Calculated properties

| Compound | Symmetry | System | Theory | Result | observed |
|---|---|---|---|---|---|
| LiPbCoO4 | Imma, No. 74 | - | r2SCAN+U | calculated density 6.90 g/cc; E_hull (compound itself excluded from the hull) 58 meV atom⁻¹ | - |
| TaMnSi | Ima2, No. 46 | ISPIN = 1 | r2SCAN | calculated density 10.93 g/cc; cohesive energy (E_coh) 5.73 eV/atom; D(EF) 0.422 per eV per atom | - |
| CaPb3Te4 | R-3m, No. 166 | - | r2SCAN | calculated density 7.06 g/cc; E_hull (compound itself excluded from the hull) 14 meV atom⁻¹; cohesive energy (E_coh) 3.30 eV/atom | - |
| spinel cadmium thioaluminate | Fd-3m, No. 227 | - | r2SCAN | calculated density 3.59 g/cc; E_hull (compound itself excluded from the hull) 23 meV atom⁻¹; cohesive energy (E_coh) 4.00 eV/atom | density = 3.65 g/cm³ (spinel, metastable high-pressure phase, X-ray density) |
| clinopyroxene CaZnGe2O6 | - | - | r2SCAN | calculated density 4.82 g/cc; E_hull (compound itself excluded from the hull) 10 meV atom⁻¹; cohesive energy (E_coh) 4.99 eV/atom | - |
| K2Sn2Se3 | I2_13, No. 199 | - | r2SCAN+rVV10 | calculated density 3.82 g/cc; E_hull (compound itself excluded from the hull) 70 meV atom⁻¹; cohesive energy (E_coh) 3.27 eV/atom | - |
| silver tungsten sulfide (Ag2WS4) | I-42m, No. 121 | - | r2SCAN+rVV10 | calculated density 5.23 g/cc; E_hull (compound itself excluded from the hull) 106 meV atom⁻¹; cohesive energy (E_coh) 4.21 eV/atom | - |
| Dy4Cu3Ga | Im-3m, No. 229 | - | r2SCAN | calculated density 9.00 g/cc; E_hull (compound itself excluded from the hull) 35 meV atom⁻¹; D(EF) 0.35 per eV per atom | - |
| AgAuTeSe3 | P2_1/m, No. 11 | - | r2SCAN+rVV10 | calculated density 7.58 g/cc; E_hull (compound itself excluded from the hull) 0 meV atom⁻¹; cohesive energy (E_coh) 3.03 eV/atom; D(EF) 0.05 per eV per atom | - |
| Pd3CuGa4 | R3, No. 146 | - | r2SCAN | calculated density 9.48 g/cc; E_hull (compound itself excluded from the hull) 7 meV atom⁻¹; cohesive energy (E_coh) 3.95 eV/atom; D(EF) 0.16 per eV per atom | - |
| BaNdMn2O5 | P4/mmm | - | r2SCAN | calculated density 6.52 g/cc; E_hull (compound itself excluded from the hull) -42 meV atom⁻¹; D(EF) 0.08 per eV per atom | - |
| PdPt2Te6 | P-31m, No. 162 | - | r2SCAN+rVV10 | calculated density 9.38 g/cc; E_hull (compound itself excluded from the hull) -1 meV atom⁻¹; cohesive energy (E_coh) 3.93 eV/atom; D(EF) 0.39 per eV per atom | - |
| Sc3Fe4Ge4 | Immm, No. 71 | - | r2SCAN | calculated density 6.16 g/cc; E_hull (compound itself excluded from the hull) 27 meV atom⁻¹; cohesive energy (E_coh) 4.70 eV/atom; D(EF) 0.67 per eV per atom | - |
| Y24Cu7NiO48 | P-1, No. 2 | - | r2SCAN+U | calculated density 5.49 g/cc; E_hull (compound itself excluded from the hull) 39 meV atom⁻¹ | - |
| IrNb15N16 | Fmm2, No. 42 | - | r2SCAN | calculated density 8.77 g/cc; E_hull (compound itself excluded from the hull) 161 meV atom⁻¹; cohesive energy (E_coh) 6.76 eV/atom; D(EF) 0.20 per eV per atom | - |
| CuTa2S4 | Pmc21 | - | r2SCAN | calculated density 7.24 g/cc; E_hull (compound itself excluded from the hull) -1 meV atom⁻¹; cohesive energy (E_coh) 5.61 eV/atom; D(EF) 0.30 per eV per atom | - |